Formula  Symmetry  Case  Functional  Remark  Result
Hf2TiC3  I4/mmm  (001) surface, 13.5 Å film  rev-vdW-DF2  -  density of states within about 0.2 eV of the Fermi level 0.157 states/eV per atom
rhombohedral NiCoSi$_4$  R$\bar{3}$m, no. 166  (11$\bar{2}$0) face, 9.4 Å thick  WC  -  density of states within about 0.2 eV of the Fermi level 0.392 states/eV per atom
tetragonal SnCuO$_2$  P4mm, no. 99  two-dimensional crystal, 4L  PBE+U+D3(BJ)  doubtful  density of states within about 0.2 eV of the Fermi level 0.397 states/eV per atom
monoclinic ordered Hf$_{1.5}$Ti$_{0.5}$NbN$_3$  C2/m, no. 12  (100) face, 20.0 Å thick  PBE  -  density of states within about 0.2 eV of the Fermi level 0.364 states/eV per atom
W  Im-3m  (110) surface, 11.3 Å film  revPBE  -  density of states within about 0.2 eV of the Fermi level 0.682 states/eV per atom
trigonal Ni$_2$CoSi$_6$  P$\bar{3}$m1, no. 164  -  LDA  -  density of states within about 0.2 eV of the Fermi level 0.210 states/eV per atom
orthorhombic Nb$_2$TaCN$_2$  Immm, no. 71  (001) face, 14.0 Å thick  LDA  -  density of states within about 0.2 eV of the Fermi level 0.453 states/eV per atom
C38-type AlMnGe  -  (100) face, 5.8 Å thick  PBEsol  -  density of states within about 0.2 eV of the Fermi level 0.797 states/eV per atom; largest spin moment on one atom 2.416 μB
cubic NbO  Pm$\bar{3}$m, no. 221  (110) face, 7.9 Å thick  PBE  -  density of states within about 0.2 eV of the Fermi level 0.662 states/eV per atom
tetragonal NbTi$_2$N$_3$  I4/mmm, no. 139  -  PBEsol  -  density of states within about 0.2 eV of the Fermi level 0.434 states/eV per atom
rock-salt GeC  -  (001) face, 15.2 Å thick  WC  -  density of states within about 0.2 eV of the Fermi level 0.399 states/eV per atom
C54 TiGe$_2$  Fddd, no. 70  (010) face, 4.3 Å thick  PBE  -  density of states within about 0.2 eV of the Fermi level 0.731 states/eV per atom
rhombohedral In$_2$Te$_3$  R$\bar{3}$m, no. 166  two-dimensional crystal, 2L  r2SCAN+rVV10  -  density of states within about 0.2 eV of the Fermi level 0.287 states/eV per atom
hexagonal Hg$_3$Li  P6$_3$/mmc, no. 194  (0001) face, 4.7 Å thick  optB86b-vdW  -  density of states within about 0.2 eV of the Fermi level 0.421 states/eV per atom
WIrO4  P21/c  (001) surface, 7.8 Å film  PBE  -  density of states within about 0.2 eV of the Fermi level 0.434 states/eV per atom
rhombohedral ZrHf$_3$CN$_3$  R3m, no. 160  (11$\bar{2}$0) face, 8.1 Å thick  PBE  -  density of states within about 0.2 eV of the Fermi level 0.469 states/eV per atom